DFT results

Crystal, Space group, System, experimental value, Method, Remark, Result
Hg₃SeTe₂, I4̄m2, "arsenic at the selenium position, 1 out of 5", -, PBE+D3(BJ), doubtful: it includes the strain energy of another functional's geometry, energy of substitution 1.02 eV
dhcp Pd, P63/mmc, "(10-10) surface, 9.5 Å film", "Pd (Fm-3m): work function = 4.99 eV (value at 0 K, vacuum thermionic emission)", rSCAN, -, WF 5.25 eV
ordered Ge₀.₅Si₂.₅N₄, Pm, "indium at the silicon position (site 4 of 5), 1 out of 10", -, DFT-HSE06, doubtful, maximum local spin moment 0.262 μ_B
IrIn₂, Fddd, "(010) slab, 10.0 Å thick film", -, DFT-PBE, -, mean nearest-neighbour (NN) spacing 2.716 angstrom; film thickness t from the outermost nuclear positions 9.459 angstrom; shortest interatomic distance d_min 2.642 angstrom
Ti₂RuAl, P4/mmm, "(110) slab, 6.6 Å thick film", -, DFT-PBEsol, -, surface energy γ 2.05 J/m²
W₄Mo₃N₇, P6̄m2, -, -, BLYP, -, N(E) within ~0.4 eV of E_F 0.567 states/eV per atom
ordered Ge₀.₂₅Si₀.₇₅O₂, Cmmm, "silver at the silicon position (site 1 of 2), 1 out of 6", -, DFT (LDA), doubtful, net spin magnetic moment per cell 0.500 μ_B; maximum local spin moment 0.184 μ_B
hexagonal La₂O₃, P3̄m1, "(0001) slab, 6.0 Å thick film", -, DFT-PBEsol, -, mean nearest-neighbour (NN) spacing 2.406 angstrom; film thickness t from the outermost nuclear positions 4.150 angstrom; shortest interatomic distance d_min 2.334 angstrom
Hf₂MoSiC₄, P3m1, "titanium at the hafnium position (site 1 of 2), 1 out of 8", -, PET-OMat-S (machine-learned potential), doubtful: it relaxed to a cell whose proportions differ from the given one's by over 8%, energy of substitution 0.01 eV
HfTa₃, Cmmm, -, -, DFT-PBEsol, -, calculated band gap 0.00 eV
ordered Hf₀.₅Ti₀.₅O₂, Pmc2₁, "neutral oxygen-site vacancy (next to 2 Ti), periodic cell with 24 atoms", "Hf0.5Ti0.5O2 (orthorhombic, Pbcn): optical gap = 3.42 eV (nanostructure, nanocrystalline sputtered film, allowed indirect transition, optical transmission)", DFT (LDA), -, calculated widest gap in the density of states around E_F 2.788 eV; calculated energy separation between the highest filled and lowest empty states 0.287 eV
Zr₂CS MAX phase, -, "chlorine at the carbon position, 1 out of 8", -, DFT (LDA), -, N(E) within ~0.4 eV of E_F 0.367 states/eV per atom
Ni, Fm3̄m, "(111) slab, 16.0 Å thick film", -, DFT-PBE, -, total magnetic moment per atom 0.66 μB/atom
ordered SnS₁.₅Te₀.₅, R3̄m, -, -, DFT-PBEsol, -, ω_max(Γ) of the simulation cell 290.9 cm^-1
ordered Ga₁.₅Al₀.₅O₃, R3, "tin at the gallium position (site 2 of 3), 1 out of 12", -, DFT-PBEsol, doubtful, energy of substitution 2.91 eV
VSnS4, P2/m, "sheet, 1 layer", -, PBE+D3(BJ), -, E_form -0.54 eV atom⁻¹